{"formula": "amorphous SiO2 with 4.1 OH per nm²", "case": "reaction O-H* + O-SiMe2Cl* → (O)2SiMe2* + HCl (later ligand exchange; following O-H* + SiMe2Cl2 → O-SiMe2Cl* + HCl; the grafted Si is bonded to one O of the surface), 1.45 nm² cell", "xc": "transition-state theory on ωB97M-V//r2SCAN+rVV10", "remark": "r2SCAN+rVV10 missed its lab check on barriers; one patch of a glass that a learned potential made", "log10 of the rate constant of crossing the barrier in s⁻¹ (100 °C)": -5.9, "log10 of the rate constant of crossing the barrier in s⁻¹ (200 °C)": -2.2, "log10 of the rate constant of crossing the barrier in s⁻¹ (300 °C)": 0.2, "log10 of the rate constant of crossing the barrier in s⁻¹ (400 °C)": 1.9}
{"formula": "bare InN(10-10) surface", "case": "reaction Ga(C2H5)3(g) → Ga(C2H5)2* + C2H5* (dissociative adsorption; Ga(C2H5)2 goes to the N atom and C2H5 to the In atom) at two bonded surface atoms (bare In and bare N), surface supercell of 1.61 nm²", "xc": "transition-state theory on rev-vdW-DF2//r2SCAN+rVV10", "remark": "r2SCAN+rVV10 missed its lab check on barriers", "log10 of the rate constant of crossing the barrier in s⁻¹ (from the adsorbed state, 400 °C)": 11.8, "log10 of the rate constant of crossing the barrier in s⁻¹ (from the adsorbed state, 550 °C)": 11.9, "log10 of the rate constant of crossing the barrier in s⁻¹ (from the adsorbed state, 700 °C)": 12.0}